1. Zr (space group P63/mmc), Sb on Zr's site: RPBE on r2SCAN geometries (remark: not checked against measurements) solution energy (against bulk Sb) -1.29 eV
2. InAlP₂ (P-4m2) at a substitutional C doping level of 1.4×10²¹/cm³ (12.5% of In positions), long-range-ordered alloy, q = 0 dopant with periodic images, r2SCAN lattice of the undoped host, site point group m, no SOC: TASK on r2SCAN geometries (remark: not checked against measurements; another form is close in energy, and other methods may prefer it; one dopant per cell can't show mixed charge states) number of free carriers per dopant in the host's bands 0.00
3. 4H-carborundum, Se_C, 4H polytype, charge 0, on the C site with 4 Si at 1.88 to 1.90 Å, atom: C with 4 Si at 1.84 to 1.90 Å, 3.2 Å from the defect: r2SCAN ΔSCF (remark: such values missed their lab check) core-level C 1s binding-energy shift (relative to the same site in the perfect crystal) 0.30 eV, core-level C 1s binding-energy shift (relative to the mean over C's sites in the perfect crystal) 0.28 eV, initial-state part of the C 1s shift (relative to the same site in the perfect crystal) 0.34 eV, final-state (screening) part of the C 1s shift (relative to the same site in the perfect crystal) -0.04 eV
4. aqueous cleavage of the Si-N bond of Si(OPO(OH)2)(OH)2-NHSiH3 (a cluster model of nitride in phosphoric acid) by water (helped by NH3), explicit solvation by 3 further H2O, 1 mol dm⁻³ etchant, by an associative mechanism: ωB97M-V/SMD//B3LYP-D4 (remark: this method missed its lab check; ωB97M-V's Si-N barriers are far below those from measured etch rates) Gibbs energy barrier at 25 °C (largest rise from the reactants or any minimum reached first) 53.1 kJ/mol, log10 of the Eyring rate per bond in s⁻¹ (25 °C, 1 mol/L of etchant) 3.5
5. clean Mo(110), band of the C-H stretch of CH bonded to two C and three Mo (the lower in wavenumber of 2 such; one mode per cell) at the reacting site after the step Pt(MeCp)Me3 → Pt(MeCp)Me2* + Me*, in-plane cell area of 1.1 nm²: rev-vdW-DF2 (remark: such values missed their lab check in r2SCAN+rVV10; other bonds also changed, which the equation doesn't show; the product may have lower forms) harmonic wavenumber 2838 cm-1
6. reaction HI* → H* + I* on Ir(111) precovered with 2.5 Me-amd per nm², 1.61 nm² cell, Me-amd: N,N'-dimethylacetamidinate: r2SCAN+rVV10//rev-vdW-DF2 (remark: the same calculation in rev-vdW-DF2 missed its lab check on clean surfaces' barriers; the saddle is mainly another motion than the bond's breaking) activation barrier from the adsorbed reactant 0.23 eV, reverse activation barrier from the separately adsorbed products 2.26 eV
7. *CHCHCCHCHCHCC + *O → *CHCHCCCHCHCC + *OH on Rh(100): optB88-vdW//rev-vdW-DF2 (remark: the same calculation in rev-vdW-DF2 missed its lab check) activation barrier from the separately adsorbed reactants 1.40 eV
8. amorphous TiO2, reaction Ti-O + CH3OH → Ti-OCH3 + H-O of one molecule with one Ti-O bond, at one 1.84 Å bond picked for a low transition state, with the attacked Ti bonded to 6 O, and the leaving O to 2 Ti at an angle of 101° to the bond: transition-state theory on r2SCAN+rVV10 (remark: not checked against measurements; a learned potential made the glass; other bonds change too; the search is unsure in glasses with a metal; includes a lasting rearrangement of the glass; no tunnelling or back reaction) log10 of the rate per bond in s⁻¹ (in equilibrium with the gas at 1 bar, 400 °C) 1.0, log10 of the rate per bond in s⁻¹ (in equilibrium with the gas at 1 bar, 900 °C) 2.1
9. Bi_1 on Fe(100): RPBE (remark: the same calculation in r2SCAN+rVV10 missed its lab check on metal adatoms) adsorption energy from the free atom (negative if bound) -3.347 eV
10. amorphous multicomponent oxide with In, Ga and Zn cations in a mole ratio of 2:1:2, In atom (bonded to 6 O; to 5 O without the defect; 3.91 Å from the defect) at an O vacancy holding one H (charge -1; as H on metal; the missing O was bonded to 2 In and 1 Ga; nearest metals Ga at 1.6 Å, In at 1.6 Å, In at 2.8 Å, Ga at 3.2 Å and Zn at 3.5 Å): HSE06 on r2SCAN geometries (remark: such values missed their lab check, which had only other elements; a learned potential made the glass; it may ionize in a larger cell; metals trap two of the electrons, and in HSE06 such forms are almost never as stable as charge +1) quadrupole coupling C_Q of ¹¹⁵In 192 MHz
11. SiO₂(101) surface (α-cristobalite) bearing 4.9 OH/nm² as single silanols, reaction O-Sb(OEt)2* → O-Sb(OH)(OEt)* + CH2=CH2 (alkene elimination; following O-H* + Sb(OEt)3 → O-Sb(OEt)2* + EtOH; the grafted Sb is bonded to one O of the surface), A = 1.63 nm² per surface cell: ωB97M-V//r2SCAN+rVV10 (remark: not checked against measurements) reaction energy (to the separated products) 1.20 eV, reaction energy (to the separated products, at the best site found) 0.87 eV, reaction energy (to the adsorbed products, before desorption) 0.80 eV, desorption energy of the gaseous product 0.39 eV
12. Ge(001)-(2×1)-Cl surface, reaction GeCl2(g) + Cl* → GeCl3* (insertion in a surface bond) at a surface Sn atom next to Ge, A = 2.56 nm² per surface cell: RPBE//r2SCAN+rVV10 (remark: not checked against measurements) activation barrier (from the adsorbed state) 0.24 eV, transition-state energy (relative to the separated reactants) 0.77 eV, reverse barrier 0.42 eV, overall barrier (largest rise from any state to a later one) 0.77 eV
13. F-terminated β-Ga₂O₃(010) (11.6 F/nm²), reaction Ga(CF3COO)2* + F* → Ga vacancy + GaF(CF3COO)2(g) at a top Ga atom (originally bonded to 3 F and 2 O), surface area of 1.37 nm² per cell: ωB97M-V//r2SCAN+rVV10 (remark: not checked against measurements; the surface is metastable, as it has a lower form) desorption energy of the etch product 5.98 eV
14. amorphous In-Zn-O with In:Zn = 5:1, In atom (neighbours O at 2.08, 2.09, 2.14, 2.20 and 2.23 Å; nearest metal Zn at 2.92 Å; 2.09 Å from the defect) at an O vacancy with one H 2.6 Å away (charge 0; as H on metal; the missing O was bonded to 3 In; the metals nearest to the vacant site are In at 2.0 Å, In at 2.1 Å, In at 2.3 Å, Zn at 3.3 Å and Zn at 3.3 Å): LAK on r2SCAN geometries (remark: a learned potential made the glass; it may ionize in a larger cell; this form is never the stable one in HSE06) net s spin on the atom (in its PAW sphere) 0.004 electrons, net p spin on the atom (in its PAW sphere) 0.003 electrons, net d spin on the atom (in its PAW sphere) 0.005 electrons
15. amorphous multicomponent oxide with In, Ga and Zn cations in a mole ratio of 3:1:1, O atom (neighbours In at 2.06 Å (which has 6 O), In at 2.07 Å (5 O), In at 2.14 Å (5 O)), sample 6, generated by quenching, no defect introduced, smeared by 1 eV, energy axis anchored to the peak position measured for ZnO: r2SCAN with half a core hole (remark: such values missed their lab check; a learned potential made the glass) onset of the O K-edge absorption (where the cross-section reaches 0.25 Mb) 531.11 eV, centroid of the O K-edge absorption (over 528 to 548 eV) 538.65 eV, peak energy of the O K-edge absorption (1st of 3 peaks) 533.3 eV, peak energy of the O K-edge absorption (2nd of 3 peaks) 538.5 eV, peak energy of the O K-edge absorption (3rd of 3 peaks) 541.3 eV
16. wurtzite AlN (space group P63mc), C on N's site next to a vacancy of Al, net spin 0 μB at charge 0 and 1 μB at charge -1, in a metastable form at charge -1: HISS (remark: it has rearranged away from the named sites; one charge is never the lowest (negative U); the same atoms are lower as another defect; such barriers missed their lab check, and real ones can be far lower) classical capture barrier from the configuration-coordinate curves (electron capture at charge 0) 0.36 eV, Marcus capture barrier (electron capture at charge 0) 0.27 eV
17. OSG (SiCOH) with one methyl group per three Si atoms (modeled as Si₃₀C₁₀O₅₅H₃₀), reaction Si-O + CH3OH → Si-OCH3 + H-O of one molecule with one Si-O bond, lowest-lying among such bonds considered: PBE0-D3(BJ) on r2SCAN+rVV10 geometries (remark: the same calculation in r2SCAN+rVV10 missed its lab check on reaction energies; the glass is a bond-switching model) reaction energy (from the free gas and the empty glass, negative if favourable) -0.78 eV
18. titanium monocarbide (space group Fm3̄m, #225), Arᵢ, most stable configuration, Ar on the site of a displaced C atom, 6 Ti and 4 C neighboring Ar, host C left off lattice positions: r²SCAN shortest Ar-Ti distance 2.35 Å, shortest Ar-C distance 2.46 Å, distance of Ar from the nearest ideal C site (a vacated one) 0.19 Å
19. bixbyite indium sesquioxide (space group Ia3̄, #206), Mg_In-Vac_In, In sites: CN = 6 to O, d_avg = 2.18 Å, and CN = 6 to O, d_avg = 2.19 Å, M = 3 μB (q = +1), 2 μB (q = 0): r2SCAN + one-dimensional multiphonon theory with HSE06 coupling (remark: the same atoms are lower as another defect; the host also self-traps holes; such values missed their lab check badly, and real capture can be far faster) direct multiphonon capture cross-section at 300 K (hole capture at charge 0) 1.5e-15 cm²
20. outward diffusion of O at the Si-terminated PtSi(011) surface, axes b < a < c, the most weakly bound atom of an adsorbed layer of 5.1 O atoms/nm² (4 per cell), with the others left on the surface, from its most stable site up to 2.37 Å deep to that on the surface: rev-vdW-DF2 (remark: not checked against measurements; the layer reconstructs the surface, and other reconstructions may be lower; a whole plane shifted sideways, so it may depend on the slab's size; metastable, as a structure with a displaced host atom lies over 1 eV lower; only for the fall into a nearer minimum, so the whole way out may be far slower; rough, as the saddle is mainly a motion of other atoms; the saddle leads to a state with a displaced host atom) rate prefactor (300 °C) 6.3e+12 s⁻¹
21. Ge(100)-(2×1), with one OH and one H on each dimer, and every OH on the same side of the row, after replacing 2.3 OH per nm² by Cl, 1.28 nm² cell: HSE06//r2SCAN+rVV10 (remark: r2SCAN+rVV10 missed its lab check on level shifts) shift of the vacuum level from the unmodified surface (against the potential deep in the slab) 0.68 eV
22. the reactant complex of the gas-phase oxidative addition Ir(Me-amd)(CO)2 + SiH2Cl2 → Ir(Me-amd)(SiH2Cl)Cl(CO)2, singlet; Me-amd: N,N'-dimethylacetamidinate: PBE0-D3(BJ)//ωB97X-D3(BJ) (remark: not checked against measurements) enthalpy at 298 K relative to the separated reactants -24.5 kJ/mol
23. cubic Y2O3 (space group Ia-3), Zn on Y's site, charge +2, spin 3/2, on the Y site with 6 O at a mean 2.28 Å, about C3 symmetry, nucleus: Y with 6 O at 2.22 to 2.33 Å, 2.3 Å from the atom with the most spin, mean of 3 alike: HSE (remark: a lower, rearranged state exists; the ground state is unsure; the isotropic part lacks core polarization) principal ⁸⁹Y hyperfine value (smallest in size) 1.73 MHz, principal ⁸⁹Y hyperfine value (middle in size) 2.32 MHz, principal ⁸⁹Y hyperfine value (largest in size) 2.42 MHz
24. hydrogen-terminated InN(0001) surface, reaction NH2(g) + H* → NH3(g) (abstraction by a radical) at a surface In atom, H-covered to 0.75 monolayer, 1.30 nm² periodic surface cell: rev-vdW-DF2//r2SCAN+rVV10 (remark: r2SCAN+rVV10 missed its lab check on barriers; its electronic state is in doubt; no saddle was found) overall barrier (largest rise from any state to a later one, desorption included) 1.32 eV
25. atomic iodine adsorbed on the Al-terminated (110) surface of Al₃Ti with 10.7 preadsorbed carbon atoms per nm², in-plane cell area 1.4 nm²: rev-vdW-DF2 (remark: this method missed its lab check on clean surfaces; the surface itself rearranges; the layer rearranges into a lower form than its reference; the layer has a lower arrangement that the search missed; may include a further rebuilding of the surface) adsorption energy (negative if bound) -3.68 eV
26. Si(100)-(2×1) passivated with one F per dimer atom (two per dimer), etch step F(g) → F (on the site's own Sn), with the surface's Si-Si parted, and Si-F formed, and Sn-F parted (the first reaction of F• near the Sn-Si back bond of (*Si)SnF3; once the site has reacted with 2 F2; Sn in place of the reacting Si atom), surface area of 1.18 nm² per cell: r2SCAN+rVV10 zero-point correction to the reaction energy (from the separated reactants to the product) 0.06 eV
27. clean Cu(111), O atom (bonded to C and Si, and to Cu of the surface; one of 2 alike) of intact adsorbed Si(nPr)(OMe)3, surface concentration Γ = 0.67 nm⁻²: r2SCAN ΔSCF on r2SCAN+rVV10 geometries (remark: not checked against measurements) core-level O 1s binding-energy shift (relative to O bonded to C and Si in gaseous Si(nPr)(OMe)3, after adding the adsorbate-free surface's work function) -0.16 eV
28. gaseous Hf(SH)4, name: tetrakis(sulfanyl)hafnium: G0W0@ωB97X-D3(BJ)//ωB97X-D3(BJ) (remark: not checked against measurements) binding energy of occupied level 7 (counted from the highest, with levels of like energy grouped) 22.1 eV, binding energy of occupied level 8 (counted from the highest, with levels of like energy grouped) 22.4 eV
29. substitutional fluorine impurity (F_O) in amorphous In-Ga-Zn-O of composition In:Ga:Zn = 2:3:1, O site originally coordinated by two Ga at 1.86 and 2.06 Å and two In at 2.20 and 2.23 Å: HISS (remark: a learned potential made the glass; not checked against measurements; one site in one model) Fermi level, counted upwards from the conduction band minimum, at which the ion takes two electrons and parts into a neutral O vacancy and a distant ion (charge +1) 0.01 eV
30. wurtzite gallium(III) nitride (space group P6₃mc, #186), Ca_Ga-Vac_N, charge +1, spin 1/2, about Cs symmetry, nucleus: Ga with 3 N at 1.88 to 1.90 Å, with the most spin, mean of 2 alike: HSE quadrupole coupling eQVzz/h of ⁶⁹Ga 78.1 MHz, field-gradient asymmetry η 0.12, net spin on the atom (in its Voronoi cell) 0.187 electrons, net s spin on the atom (in its PAW sphere) 0.007 electrons, net p spin on the atom (in its PAW sphere) 0.050 electrons, net d spin on the atom (in its PAW sphere) 0.010 electrons
31. the reaction CF* → C* + F* on Pt(111): harmonic transition-state theory on r2SCAN+rVV10//rev-vdW-DF2 (remark: the same calculation in rev-vdW-DF2 missed its lab check on barriers) log10 of the forward rate constant in s⁻¹ (200 °C) -5.5, log10 of the forward rate constant in s⁻¹ (300 °C) -2.2, log10 of the forward rate constant in s⁻¹ (400 °C) 0.1, log10 of the backward rate constant in s⁻¹ (300 °C, per site at unit coverages) 5.7
32. Si vacancy with added 2 H near the interface of SiO2 on the polar faces of 4H-SiC, 0.7 Å from the SiO₂/4H-SiC(0001) Si-face interface (interface 1), on the 4H-SiC side: HISS (remark: one site in one model; a metastable level in HSE06; the passivant doesn't stay bonded at the defect; the defect moves or rebonds away from this site; includes a wider rearrangement of the stack; its depth differs with its charge; the same calculation in HSE06 missed its lab check) transition level above valence band of 4H-SiC (+4/+3) 0.77 eV, transition level above valence band of 4H-SiC (+3/+2) 1.42 eV